{"formula": "beryllium vanadium oxide BeV₂O₆", "sg": "C2/c", "xc": "r²SCAN+U", "remark": "the magnetic order is undecided", "net moment [μB/atom]": 0.00}
{"formula": "In₂GeTe₆", "sg": "C2/c", "xc": "r²SCAN+rVV10", "net moment [μB/atom]": 0.00}
{"formula": "Cs2Ba4Sc20Hf2Ge6N17", "sg": "Immm", "xc": "r²SCAN", "remark": "the magnetic order is undecided", "net moment [μB/atom]": 0.02}
{"formula": "potassium vanadium oxide KV₂O₅", "sg": "C2/m", "xc": "r²SCAN", "remark": "the magnetic order is undecided", "net moment [μB/atom]": 0.12}
{"formula": "Nb₃Sb₄Te₃", "sg": "Im3̄m", "xc": "r²SCAN+rVV10", "net moment [μB/atom]": 0.00}
{"formula": "α-BaSnP₂O₈", "xc": "r²SCAN", "net moment [μB/atom]": 0.00}
{"formula": "ReAl₇In₈Cu₁₆S₃₂", "sg": "P4̄", "xc": "r²SCANh", "net moment [μB/atom]": 0.00}
{"formula": "V₄Ta₄CrSr₇O₂₄", "sg": "P4̄2m", "xc": "r²SCAN+U", "remark": "the magnetic order is undecided", "net moment [μB/atom]": 0.10}